DFT results

We ran DFT-PBEsol on AgNiO2 (001) [C2/c] (5.0-Å-thick slab) and found that its largest local spin magnetic moment μ_spin is 0.670 μ_B. We ran DFT (r2SCAN) on the (010) surface of TlFeBr3 [Pnma] (5.7 Å film) and found that its largest local spin magnetic moment μ_spin is 3.617 μ_B. We ran DFT (r2SCAN) on F6KOs [R-3m] and found that its largest local spin magnetic moment μ_spin is 2.283 μ_B and its optical transition energy (median) is 9.258 eV. We ran EV93 on Hf2MoO6 [C2/m] and found that its largest local spin magnetic moment μ_spin is 1.794 μ_B. We ran DFT (r2SCAN) on Ca2MnO4 [Cmce] (remark: not the ground state) and found that its largest local spin magnetic moment μ_spin is 2.742 μ_B. Experimentally, Ca2MnO4 (K2NiF4 type) has an ordered moment of 2 μB (for Mn, neutron diffraction). When an atomically thin sheet of Br2CoCrS2 [P2_1/m] (1 layer thick) is calculated with vdW-DF, the largest local spin magnetic moment μ_spin is 2.842 μ_B. We ran DFT (r2SCAN) on a sheet of PuCl3 and found that its largest local spin magnetic moment μ_spin is 4.708 μ_B. When CoHgZr [P-62m] is calculated with hybrid DFT (HSE06) (remark: doubtful), the largest local spin magnetic moment μ_spin is 1.940 μ_B. We ran vdW-DF2 on F4OV2 [C2/c] and found that its largest local spin magnetic moment μ_spin is 1.911 μ_B. We ran hybrid DFT (HSE06) on manganese at the cobalt position in AgCo [R-3m] (1 in every 16 substituted) and found that its largest local spin magnetic moment μ_spin is 4.166 μ_B. When a (11-20) thin film of LaSi2SrZn2 (approximately 8 Å thick, indexed in the ordered unit cell, with Gd on the outermost La sites) is calculated with hybrid DFT (HSE06), the largest local spin magnetic moment μ_spin is 7.103 μ_B. When CS15Zn16 [P3m1] is calculated with DFT-PBEsol (remark: doubtful), the largest local spin magnetic moment μ_spin is 0.054 μ_B. When neutral interstitial chromium in C2CrO6Tl [R-3] (simulation box of 30 atoms) is calculated with DFT (r2SCAN) (remark: doubtful), the largest local spin magnetic moment μ_spin is 3.619 μ_B. We ran PBEsol+U on CrLaS3 (001) [Pnma] (19.4-Å-thick slab) and found that its largest local spin magnetic moment μ_spin is 3.289 μ_B. When the (100) surface of KNaEuNbO5 [P4/nmm] (8.5 Å film) is calculated with DFT-PBEsol, the largest local spin magnetic moment μ_spin is 6.084 μ_B. We ran hybrid DFT (HSE06) on the (110) surface of Co2GaGe [Fm-3m] (4.0 Å film) (remark: doubtful: the cells may be in different spin or electronic states, so their differences needn't come from the stated change) and found that its largest local spin magnetic moment μ_spin is 1.804 μ_B.